Formula; Symmetry; System; Theory; Remark; Result
am-InGaZnO4; -; "O atom (bonded to 4 Zn; 2.90 Å from the defect) at interstitial H (charge -1; as H on metal; nearest metals Zn at 1.7 Å, In at 1.9 Å, Zn at 2.4 Å, In at 3.1 Å and Ga at 3.5 Å)"; r2SCAN; "not checked against measurements; a learned potential made the glass; usually not the lowest form at this charge; without the cell's charged background, about 0.2 eV higher per unit of positive charge; with the core hole its sign may differ"; "O 1s binding energy shift in the initial-state approximation, relative to the O mean in the pristine film -0.09 eV; change in the atom's initial-state O 1s binding energy on introducing the defect -0.19 eV"
HfN; Fm-3m, #225; Si impurity, chemical-potential range limited by precipitation of the pure elements or by vacancies forming spontaneously, without other compounds as competing phases; PBEsol on r2SCAN geometries; not checked against measurements; "equilibrium interstitial diffusion activation energy Q in the Hf-rich limit, measured from its lowest-energy site 8.11 eV; equilibrium interstitial diffusion activation energy Q in the N-rich limit, measured from its lowest-energy site 8.41 eV"
bond-breaking step MoF6* → MoF5* + F* on fluorine-precovered molybdenum (110), 10.7 F nm⁻²; -; A = 1.12 nm²; rev-vdW-DF2; "this method missed its lab check on clean surfaces' barriers; the layer has a lower arrangement that the search missed; the layer rearranges into a higher form than its reference, and a lower one may exist; any barrier to entering the layer is left out; DFT didn't follow the whole path"; transition-state energy referenced to the vapour-phase reactant -1.40 eV
hydroxylated monoclinic HfO2(-111) slab carrying 2.3 bridging and 2.3 terminal OH groups per square nanometer; -; band of the symmetric C-H stretch of CH3 bonded to O (3 modes per cell) at the reacting site after the step O-H* + Hf(OMe)4 → O-Hf(OMe)3* + MeOH, simulation cell of 1.3 nm²; PBEsol; "such values missed their lab check in r2SCAN+rVV10; the product may have lower forms"; harmonic freq. (intensity-weighted avg.) 2907 cm-1